Simulation summary

formula & symmetry & case & theory & remark & result & measured \\
\hline
beta-bismuth tetratitanate & - & substitutional vanadium impurity at the titanium site (site 2 of 2), substitution level 1/8 & DD-PBE0 & doubtful & theoretical largest energy gap near the Fermi level 2.282 eV & undoped Bi2Ti4O11 (monoclinic, C2/c): optical gap 3.24 eV (powder, UV-Vis diffuse reflectance) \\
chalcopyrite zinc tin arsenide & - & Sc$_{Zn}$ defect, substitution level 1/8 & LDA & - & theoretical HOMO-LUMO gap 0.000 eV; theoretical largest energy gap near the Fermi level 0.235 eV & undoped ZnSnAs2 (I-42d): band gap 0.73 eV \\
Y2TaNbN4O2 & Pm & - & MACE-MPA-0 (machine-learned potential) & - & formation energy per atom -1.93 eV per atom & - \\
HfRuSi & No. 62 & - & PBEsol+DMFT & - & largest persistent d-electron local moment in the paramagnet 0.000 μB; highest instantaneous on-site magnetic moment of the d electrons 1.460 μB; ratio of the quasiparticle effective mass to the band mass 1.057 & - \\
α-molybdenum ditelluride & - & Al$_{Mo}$ defect, substitution level 1/8 & optB88-vdW & doubtful: the moment doesn't fit the electron count, so bands are partly filled on this k-mesh & total magnetic moment per cell 0.829 μB; maximum spin magnetic moment on a single atom 0.196 μB & - \\
VPt$_3$S$_2$Se$_6$ & - & Rh$_{Pt}$ defect (site 3 of 3) in a sheet, 11.1% Rh-doped & r2SCAN & - & total magnetic moment per cell 2 μB; maximum spin magnetic moment on a single atom 1.184 μB & - \\
(010) Sn$_2$Ge$_3$SeTe$_4$ surface & No. 44 & thickness t = 12.0 Å & r2SCAN & - & conduction band minimum below the vacuum level 3.70 eV & - \\
CeNi$_2$Al$_3$ & No. 191 & K$_{Ce}$ defect, substitution level 1/6 & MS1 & doubtful: it includes the strain energy of another functional's geometry & ΔE$_{sub}$ 3.94 eV & - \\
Zr$_3$CN & No. 160 & Ti$_{Zr}$ defect (next to 3 N), substitution level 1/21 & HSE06 & doubtful: it includes the strain energy of another functional's geometry & ΔE$_{sub}$ -0.02 eV & - \\
strontium hafnate & No. 167 & substitutional vanadium impurity at the hafnium site, substitution level 1/6 & HSE06 & - & theoretical HOMO-LUMO gap 2.641 eV; total magnetic moment per cell 1 μB; maximum spin magnetic moment on a single atom 0.857 μB & - \\
(010) MgMnBi$_2$S$_4$Cl$_2$ surface & No. 12 & thickness t = 7.7 Å & r2SCAN & not the ground state & net magnetic moment μ 0.50 μB per atom & - \\
Ta$_3$NbN$_5$ & No. 8 & - & PET-MAD-S 1.6 (machine-learned potential) & - & Hill shear modulus 127.4 GPa; VRH Young's modulus 329.4 GPa; highest Gamma-point phonon wavenumber of the calculated cell 638.8 cm⁻¹; energy of mixing ΔE$_{mix}$ (reference states: Ta$_4$N$_5$ and Nb$_4$N$_5$, both in space group I4/m) -11.04 meV/atom; Poisson's ratio (Hill) 0.293; polycrystalline longitudinal sound velocity 6.128 km s⁻¹ & - \\
HfGe$_3$O$_8$ & No. 10 & neutral Li$_{i}$ defect, supercell size: 48 atoms, reference: pure elements & r²SCAN+rVV10 & doubtful: it includes the strain energy of another functional's geometry & defect formation energy -0.24 eV & - \\
(10$\bar{1}$0) HfNi$_3$Ge$_2$ surface & No. 194 & thickness t = 10.5 Å & PBEsol & - & E$_{vac}$ − E$_F$ 4.76 eV & - \\
Na$_2$H$_4$AlO$_4$Cl & No. 129 & N$_{O}$ defect, substitution level 1/16 & GW (G₀W₀@r²SCAN) & - & theoretical HOMO-LUMO gap 5.242 eV & - \\
Rb$_4$Zn$_2$PbSn & No. 38 & - & LDA & - & theoretical bandgap energy 0.31 eV & - \\
(100) ScPd$_7$Ga$_2$ surface & No. 139 & thickness t = 8.0 Å & vdW-DF & - & D(E) averaged from about 0.2 eV below to about 0.2 eV above E$_F$ 0.345 states/eV per atom & - \\
YZr$_{11}$ & No. 191 & neutral v$_{Zr}$ defect (next to 11 Zr), 36-atom simulation cell & r2SCAN & - & average outward relaxation of the first-neighbor shell around the defect -0.091 Å; max. displacement of host atoms 0.361 Å & - \\
Ca$_3$Zn$_2$Ge$_4$ & No. 12 & - & r2SCAN & - & formation energy per atom -0.56 eV per atom & - \\
CaPdNi$_2$ & No. 166 & neutral v$_{Ca}$ defect (6-fold site), 36-atom simulation cell & r²SCAN+rVV10 & - & D(E) averaged from about 0.4 eV below to about 0.4 eV above E$_F$ 0.724 states/eV per atom; spin polarisation near the Fermi level -52.35 %; total magnetic moment per cell 10.33 μB; maximum spin magnetic moment on a single atom 0.667 μB & - \\
PNO & Cc & - & GW (G₀W₀@r²SCAN) & - & theoretical largest energy gap near the Fermi level 7.631 eV; theoretical HOMO-LUMO gap 7.631 eV & - \\
M-type gadolinium tantalate & No. 15 & N$_{O}$ defect (3-fold site), substitution level 1/16 & PBE0 & - & theoretical HOMO-LUMO gap 3.130 eV; total magnetic moment per cell 29 μB; maximum spin magnetic moment on a single atom 6.945 μB & - \\
Fe$_3$Co$_4$NiB$_4$ & No. 8 & Ru$_{Fe}$ defect (next to 4 B, 5 Co, 3 Fe and 3 Ni), substitution level 1/9 & PBEsol & - & D(E) averaged from about 0.4 eV below to about 0.4 eV above E$_F$ 0.908 states/eV per atom; spin polarisation near the Fermi level -39.59 %; total magnetic moment per cell 27.71 μB; maximum spin magnetic moment on a single atom 2.013 μB & - \\
TiCoSi & P-62m & Mn substituting for Ti, 1 in 9 & PBEsol & - & ΔE$_{sub}$ 1.31 eV & - \\